First-principles data

Q: What does r2SCAN give for HfPdZr2 (space group P4/mmm)?
A: The E_f is -0.36 eV per atom.

Q: What does rev-vdW-DF2 give for Sr2Ca4TeSe2S3 (space group C2) (remark: doubtful: it includes the strain energy of another functional's geometry)?
A: The E_f is -2.15 eV per atom.

Q: What does vdW-DF-cx give for HfNb2Se6 (space group P-31m)?
A: The E_f is -0.97 eV per atom.

Q: What does LDA give for CsCo2P2 (space group I4/mmm) (remark: doubtful: it includes the strain energy of another functional's geometry)?
A: The E_f is -0.70 eV per atom.

Task: estimate the RPA@r2SCAN result for PTe (space group I4/mmm) (remark: doubtful: it includes the strain energy of another functional's geometry).
Answer: E_f 0.32 eV per atom

Task: estimate the r2SCAN result for N4Nb2RuTi (space group P-3m1).
Answer: E_f -0.92 eV per atom

Task: estimate the WC result for Cd2HgMg2S6Zn (space group Cm).
Answer: E_f -0.86 eV per atom

Task: estimate the WC result for InLuOS (space group Cmme) (remark: doubtful: it includes the strain energy of another functional's geometry).
Answer: E_f -1.89 eV per atom